Computed values

[TM] Ir3Si in I4/mcm: near-Fermi-level density of states (DOS, window half-width ≈ 0.4 eV) = 0.582 states/eV per atom
[r2SCAN] FeMoV6 in Pm-3, neutral molybdenum-site vacancy, calculated in a cell of 32 atoms: near-Fermi-level density of states (DOS, window half-width ≈ 0.4 eV) = 1.067 states/eV per atom
[PBEsol] CaRh3Sn2 in P6mm, strontium dopant on a calcium site, on 1 of 6 sublattice sites: near-Fermi-level density of states (DOS, window half-width ≈ 0.4 eV) = 0.530 states/eV per atom
[r2SCAN] MnRh5Se8 in I-4m2, iridium dopant on a rhodium site (4-fold site), on 1 of 10 sublattice sites (remark: doubtful): near-Fermi-level density of states (DOS, window half-width ≈ 0.4 eV) = 0.379 states/eV per atom, electron spin polarization in an energy window around E_F = 6.58 %, total spin magnetic moment of the cell = 4.045 Bohr magnetons, maximum local spin moment = 4.075 Bohr magnetons